crystal, case, functional, remark, activation barrier relative to the adsorbed state [eV], TS energy relative to separated reactants [eV], transition-state energy relative to the adsorbed products [eV], "overall barrier height with desorption, max(Ej − Ei) for state j after state i [eV]"
"a-SiO2, surface OH number density = 4.1 per nm²", "etch step (*O)Si(OH)3 + H2O(g) + H2O(g) → *OH + H2O(g) + Si(OH)4(g) (H2O breaking the last Si-O back bond, with a second H2O as the proton's relay; once the site has reacted with 1 H2O), site with one Si atom initially bonded to four O atoms (1.61, 1.62, 1.63, 1.64 Å), 1.45 nm² surface cell", HSE06-D3(BJ)//r2SCAN+rVV10, "r2SCAN+rVV10 missed its lab check on barriers; a higher saddle may lie on the way; one patch of a glass that a learned potential made; one site of one small amorphous model; the surface is metastable, as it has a lower form", 1.91, 0.60, 1.47, 2.15